Calculated properties

When Ni in an interstitial position in rhombohedral LAO [#167] (with the pure elements as reservoirs) is calculated with HSE06 (remark: a lower state may be missing; a hybrid suits this metal reservoir poorly; not checked against measurements), the formation energy ΔEf with the Fermi level at the center of the bandgap is 3.67 eV, the preferred defect charge q with the electron chemical potential at mid-gap is 1 e, the defect formation energy of the +2 charge state for EF at the valence band edge is -1.50 eV, the defect formation energy of the +1 charge state for EF at the valence band edge is 0.93 eV and the defect formation energy of the 0 charge state for EF at the valence band edge is 5.83 eV.